Within RPBE//rev-vdW-DF2, the reaction MoO2Cl2* + Si* → MoO2Cl* + SiCl* on Mo/Si-terminated tetragonal MoSi2(110) (remark: this method puts whole depositions too far uphill) is found to have a ΔE of reaction with adsorbates at infinite separation of 0.11 eV.
Within r2SCAN+rVV10, the etch step (*Si)(*SiF)SiF2 + HF(g) → (*SiF)SiF3 + *SiH (HF breaking the Si-Si back bond; once the site has reacted with 1 F2) on slab of Si(110) whose top-layer atoms are each capped with one F (simulation cell of 1.25 nm²) is found to have a Si–F distance of the newly created bond at the product geometry of 1.58 Å and a Si–H distance of the newly created bond at the product geometry of 1.48 Å.
SiMeCl3 adsorbed on bare Ru(0001) (molecularly adsorbed at 0.99 per nm²) was studied in r2SCAN+rVV10 (remark: at best metastable, as a reacted form is lower in r2SCAN+rVV10), where its shortest interfacial Cl-Ru bond, adsorbate Cl to substrate Ru equals 2.62 Å, its largest-magnitude change in Si-Cl bond length on adsorption (signed) equals 0.032 Å, its largest-magnitude change in Si-C bond length on adsorption (signed) equals -0.010 Å and its largest-magnitude change in C-H bond length on adsorption (signed) equals 0.007 Å.
Within RPBE, adsorbed H₂S on clean RuO₂(110) (molecularly adsorbed at 0.85 per nm²) (remark: the slab's magnetism is unchecked; at best metastable, as a reacted form is lower in r2SCAN+rVV10) is found to have a shortest interfacial S-Ru bond, adsorbate S to substrate Ru of 2.50 Å.
The reaction Si2H6(g) → SiH3* + SiH3* (dissociative adsorption; SiH3 goes to the Si atom and SiH3 to the Ge atom) at the two atoms of one dimer (bare Si and bare Ge) on Si₀.₅Ge₀.₅(001)-(2×1) with H background coverage around the reaction site, fully strained to Si (−2.0%) (A = 2.36 nm² per surface cell) was studied in rev-vdW-DF2//r2SCAN+rVV10 (remark: not checked against measurements; one random arrangement of the alloy), where its adsorption energy before reaction (negative if bound) equals -0.51 eV and its energy of reaction, from isolated reactants to product equals -2.05 eV.
Within r2SCAN with HSE06 band edges, argon at an interstitial site in zircon-type ZrSiO₄ (remark: the carriers may be the host's own; a lower state may be missing; a further charge may be stable) is found to have a lowest thermodynamically stable charge state of 0.00 e.
the reaction Mo(CO)5* → Mo(CO)4* + CO* on Mo(110) was studied in optB88-vdW//rev-vdW-DF2 (remark: this method puts whole depositions too far uphill), where its ΔE of reaction with adsorbates at infinite separation equals -0.50 eV.
The reaction O-H* + Ru(PhEt)(Et-chd) → O-Ru(PhEt)(Et-chd·H)* (Ru(PhEt)(Et-chd) = (1-ethyl-1,4-cyclohexadiene)(ethylbenzene)ruthenium) at a full inhibitor layer of (dimethylamino)trimethylsilane (bound by SiMe3(NMe2) + H* → SiC3H9* + C2H7N; 2.8 per nm²), less one molecule per cell, on amorphous SiO₂ with 4.1×10¹⁴ OH/cm² (A = 1.45 nm² per cell) was studied in optB88-vdW//r2SCAN+rVV10 (remark: not checked against measurements; an unconfirmed saddle; one patch of a glass that a learned potential made; the slab has a lower form), where its E_TS relative to the separated reactants equals -0.13 eV, its activation energy from the adsorbed state equals 1.02 eV and its E_TS(inhibited) − E_TS(uninhibited), each at its best site equals 1.04 eV.
Carbon at an interstitial site in corundum (aluminum(III) oxide) (charge +3, spin 1/2, about C1 symmetry, nucleus: Al with 6 O at 1.83 to 2.05 Å, 2.36 Å from the atom with the most spin) was studied in r2SCAN on HSE06 geometries (remark: a lower, rearranged state exists; the isotropic part lacks core polarization), where its isotropic ²⁷Al HFCC equals -11.1 MHz and its ²⁷Al anisotropic hyperfine constant b (A∥ = a + 2b) equals 0.86 MHz.
Within r2SCAN-D4//ωB97X-D3(BJ), the gas-phase dissociative ionization e⁻ + BCl2(StBu) → BCl(StBu)⁺ + Cl + 2 e⁻ (remark: not checked against measurements) is found to have a 0 K thermochemical limit for the reaction of 11.32 eV.
A C atom (bonded to 3 H and C; one of 2 alike) of intact adsorbed tricarbonyl(2,3-dimethylbutadiene)ruthenium on bare TiN(100) surface (surface coverage 0.86 nm⁻²) was studied in r2SCAN+rVV10, where its interatomic distance between bonded C and H atoms equals 1.09 Å, its bond length d(C-C) equals 1.50 Å and its z coordinate relative to the highest non-hydrogen atom of the slab without adsorbate equals 4.0 Å.
Within DFT-r2SCAN, a Ga atom (bonded to 4 O; to 5 O without the defect; 2.00 Å from the defect) at an O vacancy (charge +2; the missing O was bonded to 1 In and 2 Ga; nearest metals Ga at 1.9 Å, Ga at 2.0 Å, In at 2.4 Å, Ga at 3.3 Å and Ga at 3.5 Å) in amorphous InGaZnO4 of low density (4.75 g/cm³) (remark: such values missed their lab check; a learned potential made the glass) is found to have a quadrupole interaction constant C_Q of the ⁷¹Ga nucleus of 20.3 MHz and a quadrupolar asymmetry of 0.14.
Within DFT-r2SCAN, O at the Rh(111)/3C-SiC(111) coincidence interface with Si-terminated SiC (most open Rh site, solute density 1/0.75 nm⁻², coincidence cell 4:3, twist 30°, ε(SiC) = 0.7%, 0.7%) (remark: not checked against measurements; an idealized interface, with no sites tried inside the SiC; the solute relaxes over 1 Å off that site) is found to have an E_seg relative to an interstitial site in bulk Rh (negative if bound) of -1.93 eV.
MoCl5 adsorbed on a full inhibitor layer of acetic acid (bound by AcOH → C2H3O2* + H*; 3.2 per nm²) on bare C54-TiSi2(001) (1.57 nm² cell) was studied in transition-state theory on rev-vdW-DF2//r2SCAN+rVV10 (remark: not checked against measurements; the slab has a lower form; with estimated vibrations), where its Arrhenius E_a for molecular desorption at 400 °C equals 1.45 eV, its log10 of the rate constant for non-dissociative desorption in s⁻¹ at 250 °C equals 5.4, its log10 of the rate constant for non-dissociative desorption in s⁻¹ at 400 °C equals 8.5 and its log10 of the rate constant for non-dissociative desorption in s⁻¹ at 550 °C equals 10.5.
Within CCSD(T)//ωB97X-D3(BJ), the reaction BCl₂(NCO)(g) + e⁻ → BCl(NCO)⁺(g) + Cl(g) + 2e⁻ (remark: not checked against measurements) is found to have a 0 K thermochemical limit for the reaction of 12.01 eV.
An F atom (bonded to W; F-W 1.84 Å; one of 2 alike) of intact adsorbed WF6 on hydroxylated monoclinic HfO2(-111), with 2.3 terminal OH and 2.3 bridging OH per nm² (coverage 0.76 per nm²) was studied in r2SCAN on r2SCAN+rVV10 geometries, where its Bader atomic charge q(F) in the electronic ground state equals -0.56 e, its final-state partial charge on F from Bader analysis, including the charge of the core hole equals 0.06 e, its change in adsorbate Bader electron population from the ground state to the core-hole state (overestimates electron transfer) equals 0.35 and its spread of initial-state F 1s binding-energy shifts over like sites (maximum minus minimum) equals 0.16 eV.
an aluminum film strained to the in-plane lattice constant of bare, titanium-terminated TiN(111) (2 ML coverage) was studied in r2SCAN+rVV10 (remark: the slab's magnetism may be an artefact), where its electronic work function (EWF) equals 4.43 eV, its d_min(first layer–Ti_sub) equals 2.81 Å, its first-layer Bader charge per atom equals -0.45 e and its top-layer spin magnetic moment per atom (Hirshfeld, absolute value) equals 0.00 μB.
the [-111] symmetric tilt GB Σ21(541) of FCC aluminum was studied in RPBE (remark: the same calculation in r2SCAN missed its lab check), where its E_GB equals 0.446 J m-2.
Within rev-vdW-DF2, Ru(C5H5)2 adsorbed on the clean Ir(111) surface (molecularly adsorbed at 0.98 per nm²) (remark: partly dissociated, with a bond stretched by over 18%; at best metastable, as a reacted form is lower in r2SCAN+rVV10) is found to have a shortest interfacial Ru-Ir bond, adsorbate Ru to substrate Ir of 2.62 Å.
Ruddlesden-Popper-type Ba₄Zr₃O₁₀ (stress-free, space group Cmce, the ideal Ruddlesden-Popper cell's axes a ≤ b, single domain at 0 K and fixed strain) was studied in DFT (LDA) (remark: not checked against measurements; its symmetry isn't settled; one mode may be slightly unstable), where its b-axis large-signal dielectric constant κ for a ±1 MV/cm field swing equals 47.8, its P_ind along b at 1 MV/cm equals 4.15 μC cm⁻² and its energy storage density at 1 MV/cm along b equals 2.06 J/cm³.
Within DFT-r2SCAN, Ce-substituted polar orthorhombic HfO₂ (6.25% of cation sites) with plane-by-plane dopant filling of adjacent cation planes normal to the Pca2_1 c axis (cell and ions relaxed to zero stress, Hf₃₀Ce₂O₆₄ cell, single-domain state, 1 along the long axis, 3 along P measured from the fluorite phase) (remark: not checked against measurements) is found to have a piezoelectric strain coefficient d33 of -1.9 pm/V, a piezoelectric strain coefficient d31 of -3.8 pm/V, a piezoelectric strain coefficient d32 of -1.7 pm/V, a piezoelectric strain coefficient d15 of -3.0 pm/V, a piezoelectric strain coefficient d24 of 6.7 pm/V and an effective piezoelectric coefficient d33,f of a clamped film along c of -3.49 pm/V.
Within PBE0-D3(BJ) on r2SCAN+rVV10 geometries, one H2 molecule in hydrogenated amorphous silicon carbonitride (SiCN:H) with 21% H (modelled as Si46N32C26H28) (at one cell's bottleneck, in a ring of 8 Si, 4 C and 4 N atoms, centred 1.62 Å from the nearest atom of the undisturbed glass, closest contact H to H 1.57 Å) (remark: not checked against measurements; the glass is a bond-switching model; for the intact gas, which may also react with the glass) is found to have an overall permeation barrier along the optimal minimum-energy path (MEP) through the glass, referenced to the isolated gas species of 0.46 eV and a diffusion activation energy E_D (maximum along the most favourable pathway through the glass, measured from the most stable site) of 0.63 eV.
a single Mo adatom on Cu(111) with W in a quarter of its top layer was studied in DFT-PBEsol (remark: the adatom is metastable, as it's lower once it enters or rearranges the surface; functionals disagree on its spin; the added element's arrangement is assumed), where its adatom–W bond length (shortest) at the most stable site equals 2.17 Å, its height above the topmost atom of the clean surface at the most stable adsorption site equals 1.72 Å, its Bader charge at the most stable site equals 0.30 e and its magnitude of the adatom's Hirshfeld magnetic moment (spin only) at the lowest-energy site equals 0.00 μB.
Within PBE0-D3(BJ), the gas-phase reaction Si(NHtBu)(OMe)3 → Si(NH2)(OMe)3 + Me2C=CH2 (remark: not checked against measurements) is found to have a ΔH_rxn at 298 K of 71.5 kJ/mol and an entropy of reaction at 298 K and 1 bar of 195 J/(mol K).